Computed values

At the HSE06 on r²SCAN geometries level, an O atom (bonded to 3 In; 3.89 Å from the defect) at an O vacancy holding two H (charge +2; as one H on metal and a hydroxyl; the missing O was bonded to 1 In, 1 Ga and 2 Zn; nearest metals Ga at 1.9 Å, Zn at 2.1 Å, Zn at 2.5 Å, In at 2.6 Å and Ga at 3.5 Å) in a-InGaZnO4 obtained at a quenching rate of 3 K ps⁻¹ (remark: such values missed their lab check; a learned potential made the glass; includes a lasting rearrangement of the glass) shows a ¹⁷O quadrupole coupling C_Q (eQV_zz/h) of 3.59 MHz.